DFT results

Crystal, Symmetry, System, Functional, Remark, (+1/−1) CTL above the VBM [eV], (+1/−1) CTL below the CBM [eV]
orthorhombic ordered CdSe0.75S0.25, Pmn21, H in an interstitial position, r2SCAN+rVV10 with HSE06 band edges, further charges may be stable, 1.66, 0.07